Computed values

Task: estimate the r2SCAN result for Ru-99 Mossbauer data on Hf₂RuPt (Cmcm, no. 63).
Answer: isomer shift against Ru metal (Ru) -0.15 mm/s, quadrupole coupling (Ru) -0.43 mm/s, field gradient Vzz (Ru) -5.59 ×10²¹ V/m² and field gradient's asymmetry (Ru) 0.01